compound	space group	case	theory	remark	line resistivity at 295 K (5 nm CD, aspect ratio 1) [μΩ cm]	line resistivity at 295 K (10 nm CD, aspect ratio 1) [μΩ cm]	line resistivity at 295 K (20 nm CD, aspect ratio 1) [μΩ cm]	line resistivity at 295 K (50 nm CD, aspect ratio 1) [μΩ cm]
B2 ScCu	Pm-3m	single-crystalline, specularity parameter p = 0, average over crystal orientations	PBEsol + a Boltzmann size-effect model	not checked against measurements; its bulk resistivity comes from a calculation that missed its lab check	40.2	30.2	25.4	22.8
Al<sub>5</sub>Mo	R-3c	single-crystalline, specularity parameter p = 0, average over crystal orientations	PBEsol + a Boltzmann size-effect model	not checked against measurements; its bulk resistivity comes from a calculation that missed its lab check	63.3	41.6	30.5	24.0